Calculated properties

r2SCAN gives RbLiZnS2 (space group C2/c, #15) a mean separation ⟨d⟩ between rubidium and its 24 closest neighbors of 3.880 angstrom.